First-principles data

According to HSE06, Cu on Zn's site next to a vacancy of O in wurtzite ZnO (P63mc) (charge +2, spin 1/2, about Cs symmetry, nucleus: O with 1 Cu at 1.89 Å and 3 Zn at 1.99 to 2.02 Å, 1.89 Å from the atom with the most spin) has a principal component of A(¹⁷O) with the smallest absolute value of -24.3 MHz, a ¹⁷O principal hyperfine coupling constant (middle by magnitude) of -24.6 MHz, an oxygen-17 hyperfine interaction tensor eigenvalue farthest from zero of -81.9 MHz and an A_iso^core(¹⁷O) of 15.5 MHz.
According to CCSD(T)//PBE0-D3(BJ), the gas-phase reaction BMe2(OtBu) → BMe2(OH) + Me2C=CH2 (remark: not checked against measurements) has a ΔH‡ (298 K), one step of 237.1 kJ mol⁻¹.
At the ωB97X-D3(BJ) level, the entrance-channel complex of the gas-phase ScCl3 + HI → ScCl2I + HCl protolysis (multiplicity: singlet) shows an entropy change from the isolated reactants at 298 K and 1 bar of -117.4 J/(mol K) and a Hirshfeld group charge Q of the atoms originating from the first reactant of -0.33 e.
At the r2SCAN+rVV10 level, the reaction [C5H7O2]* + Mo(cht)(CO)3 → [C5H7O2]Mo(cht)(CO)2* + CO (Mo(cht)(CO)3 = tricarbonyl(cycloheptatriene)molybdenum) at a full inhibitor layer of acetylacetone (enol) (bound by Hacac → C5H7O2* + ½ H2; 3.3 per nm²) on clean Mo(110) (1.54 nm² of surface per supercell) (remark: an unconfirmed saddle) shows a length of the reacting Mo–O bond in the transition-state structure of 2.26 Å and a length of the reacting Mo–C bond in the transition-state structure of 2.57 Å.
At the RPBE ΔSCF on r2SCAN+rVV10 geometries level, a surface Ni atom (bonded to 4 Si, and to Cl of the adsorbate; 0.2 Å above the adsorbate-free surface's top heavy atom) beside intact adsorbed TiCl4 on bare NiSi (010) substrate (Pnma axes, b < a, c) (adsorption density 0.89 nm⁻²) (remark: its lab check passed, but had no case like this; the thin slab distorts; the surface is metastable, as it has a lower form; may be in another magnetic state; at best metastable, as a reacted form is lower) shows a Ni 2p3/2 binding energy shift relative to the substrate peak of -0.73 eV.
At the PBE0-D3(BJ)//ωB97X-D3(BJ) level, the gas-phase dissociative electron attachment e⁻ + SnMe3(NCO) → SnMe3 + NCO⁻ (remark: not checked against measurements) shows a thermochemical threshold at 0 K of 0.72 eV.
At the r2SCAN level, Al3Sc (L12, Cu3Au structure type), Σ5 (310)[001] symmetric tilt GB, Cu on Al site (one solute per 1.06 nm² of boundary area) (remark: not checked against measurements) shows a solute-induced change in the work of separation per solute atom in the Rice-Wang model, lowest-energy site on either fracture surface (negative = embrittling) of 0.38 eV, a change in work of separation per unit area (solute at its most stable site on either fracture surface) of 0.06 J/m2 and a free surface segregation energy E_seg (bulk Al3Sc substitutional reference, solute in its lowest-energy site on either fracture surface, exothermic negative) of -0.33 eV.
At the HSE06 on r2SCAN geometries level, brittle cleavage parallel to the (210) crystallographic plane of Si (Fd-3m) (cleaved along a stepped path, lateral cell parameters 6.66 Å, 10.18 Å and 103°) (remark: not checked against measurements) shows a relaxed work of separation W_sep for the lowest-energy structure found with r2SCAN (both surfaces combined) of 3.27 J/m2.
At the LAK on r2SCAN geometries level, an In atom (bonded to 5 O; 3.78 Å from the defect) at an O vacancy holding one H (charge +1; as H on metal; the missing O was bonded to 2 In and 1 Ga; nearest metals Ga at 1.9 Å, In at 2.1 Å, In at 2.7 Å, In at 3.5 Å and In at 3.6 Å) in amorphous InGaZnO4 (a-InGaZnO4) (remark: such values missed their lab check, which had only other elements; a learned potential made the glass; the sign means little, as η is near 1) shows a ¹¹⁵In C_Q of 84 MHz.
According to HSE06 on r2SCAN+rVV10 geometries, single-layer ZrSe2 stacked on polar single-layer In2S3 with the α-In2Se3 structure ((1×1)/(1×1) heterostructure, polar layer lattice-matched by strain, upon switching its polarization from away from to toward ZrSe2) (remark: not checked against measurements) has a change in the valence band discontinuity ΔE_v (ZrSe2 minus polar layer) of -1.717 eV and a change in the site-averaged electrostatic potential difference (ZrSe2 minus polar layer) of 1.683 V.
At the PBEsol level, Pbcn-phase Hf0.5Zr0.5O2 with Lu and Ta substituting 6.25% and 6.25% of the cations, respectively (fully relaxed, single Hf14Zr14Lu2Ta2O64 SQS) (remark: not checked against measurements) shows a shortest pseudocubic lattice parameter of 4.942 Å, a second-longest pseudocubic lattice parameter of 5.204 Å and a longest pseudocubic lattice constant of 5.709 Å.
At the PBEsol level, migration of the Cu interstitial in hafnon (HfSiO4) (path: the lowest for long-range travel along one line, charge +2) (remark: the supercell may bias an open shell's anisotropy; not checked against measurements) shows a ΔP_min, lowest principal value of the transition-state elastic dipole tensor less the orientational average of the ground-state one (P > 0 for expansion) of -1.0 eV, an intermediate principal component of the activation elastic dipole, saddle point minus orientation-averaged ground state (positive if it expands the crystal) of 1.5 eV and a maximum eigenvalue of the elastic dipole difference P_saddle − ⟨P_gs⟩, with ⟨ ⟩ the average over orientations (positive = expansive) of 1.5 eV.
At the transition-state theory on ωB97M-V//r2SCAN+rVV10 level, the reaction O-H* + Hf(MeCp)2Me(OMe) → O-Hf(MeCp)2Me* + MeOH (Hf(MeCp)2Me(OMe) = methoxo(methyl)bis(methylcyclopentadienyl)hafnium) at a full inhibitor layer of aniline (bound by aniline + OH* → C6H6N* + H2O; 4.2 per nm²) on a-HfO2 (6.7 OH/nm²) (surface cell area 1.19 nm², p = 10 Pa) (remark: not checked against measurements; a surface atom is drawn up, over an unknown barrier; from a constrained structure, not a true saddle; one patch of a glass that a learned potential made; the final products' energy is unknown; with estimated vibrations) shows a base-10 logarithm of the per-site net rate in s⁻¹ at 150 °C, assuming no competing reactions of -41.1, a base-10 logarithm of the per-site net rate in s⁻¹ at 250 °C, assuming no competing reactions of -34.0 and a base-10 logarithm of the per-site net rate in s⁻¹ at 350 °C, assuming no competing reactions of -29.2.
According to LAK on r2SCAN geometries, an In atom (bonded to 6 O; to 5 O without the defect; 3.07 Å from the defect) at an O vacancy (charge +2; the missing O was bonded to 2 In and 1 Ga; nearest metals In at 2.1 Å, Ga at 2.4 Å, In at 2.8 Å, In at 3.1 Å and In at 3.5 Å) in amorphous In-Ga mixed oxide with a molar In-to-Ga ratio of 3:1 (remark: such values missed their lab check, which had only other elements; a learned potential made the glass; includes a lasting rearrangement of the glass) has a ¹¹⁵In C_Q of 220 MHz.
At the HSE06 on r2SCAN geometries level, an In atom (neighbours O at 2.04, 2.11, 2.15, 2.18 and 2.22 Å; nearest metal Ga at 2.94 Å; 4.61 Å from the defect) at an O vacancy (charge +1; the missing O was bonded to 1 In and 2 Ga; nearest metals Ga at 1.7 Å, In at 2.2 Å, Ga at 2.7 Å, In at 3.4 Å and Ga at 3.4 Å) in amorphous In-Ga-Zn oxide (In:Ga:Zn = 1:4:1) (remark: not checked against measurements; a learned potential made the glass; this method's Ga and In couplings were 30 to 70% too small in two measured radicals; the isotropic part lacks core polarization; this form is never the stable one in HSE06) shows an isotropic ¹¹⁵In HFCC of 219 MHz, a smallest-magnitude principal value of the ¹¹⁵In hyperfine tensor of 212 MHz, a principal hyperfine parameter A_ii of ¹¹⁵In (second largest in magnitude) of 213 MHz and a principal value of A(¹¹⁵In) with the largest magnitude of 233 MHz.
According to RPBE-D3//r2SCAN+rVV10, Sn(NMe2)4 adsorbed on α-cristobalite SiO2(101) with 2.4 OSiMe3 and 2.4 OH per nm² (associative (non-dissociative) adsorption at 0.61 nm⁻²) (remark: not checked against measurements; one of several forms of this termination; at best metastable, as a reacted form is lower in r2SCAN+rVV10) has an adsorption energy, negative when adsorption is favourable of -0.69 eV.
At the TASK level, N_O point defect close to the interface of amorphous HfO2 on amorphous InGa3Zn2O8 (z = 6.4 Å into amorphous InGa3Zn2O8, with z = 0 at interface 1) (remark: one site in one model; shallow levels aren't counted) shows a stable charge state at the VBM of amorphous InGa3Zn2O8 of 1 e and a q(E_F = E_CBM), a-InGa3Zn2O8 of -1 e.
At the rev-vdW-DF2 level, CH3NC on the (111) surface of nickel (remark: this method missed its lab check) shows an E_f [CH4(g)/NH3(g)/H2(g) reference] of 2.19 eV.
At the PBEsol (partly with r2SCAN force constants) + T-matrix and Boltzmann transport level, a Pt_Mg center in periclase (MgO) (charge state 0, 2 unpaired spins, defect concentration 1e20 cm⁻³) (remark: the same calculation in r2SCAN missed its lab check; leaves out scattering by the defect's spin or reorientation) shows a κ_lat at 300 K with the defects modeled as pure mass disorder of 41.9 W/(m K) and a κ_lat at 300 K with the defect modeled as a pure force-constant perturbation of 45.8 W/(m K).
According to optB88-vdW//rev-vdW-DF2, scission of SiH3N(CH3)2* into SiH2N(CH3)2* and H* on the (011) face of IrSi terminated by Si (axes b < a < c) (remark: not checked against measurements; a pose with a barely broken bond is lower) has a Δ_rE for separately adsorbed species of -1.29 eV.
According to rev-vdW-DF2, Ir(MeCp)(chd) adsorbed on Ir(111) (chd: 1,3-cyclohexadiene) (remark: this method missed its lab check) has a surface binding energy of the adsorbate, E_b (negative if bound) of -1.18 eV and an E_f [reference phases: Ir(s), CH4(g), H2(g)] of 12.40 eV.
According to PBEsol on r2SCAN+rVV10 geometries, a polar Pca2_1 Hf0.5Zr0.5O2(001) slab between the C faces of two TiC(111) electrodes shorted together (8 cation planes thick, ordered alloy, rock-salt TiC strained to fit the film, single domain, polarization counted from cubic fluorite) (remark: the same calculation in r2SCAN+rVV10 missed its lab check; an electrode reconstructed; an interface reacted; includes any change in the interface's bonding) has a Φ_n(P away from electrode) − Φ_n(P toward electrode) of -0.21 eV.
According to r2SCAN, Si on As's site at the As core of the 90° Shockley partial in GaAs (F-43m) (Burgers vector 1/6⟨112⟩, line along ⟨110⟩, glide plane (111), core structure: glide set, with the double-period reconstruction, one defect per 16.0 Å of line) (remark: this method missed its lab check in Si; includes the potential of a charged line, which depends on the cell) has a defect–dislocation binding energy at E_F = E_V + 0.2 eV, positive for attraction of 0.89 eV and a defect–dislocation binding energy at E_F = E_V + 0.82 eV, positive for attraction of 0.89 eV.
At the B2GP-PLYP-D3(BJ)//ωB97X-D3(BJ) level, the gas-phase DI process e⁻ + Mo(CO)5(N2) → 2e⁻ + Mo(CO)5⁺ + N2 (remark: not checked against measurements) shows a thermochemical threshold at 0 K of 9.35 eV.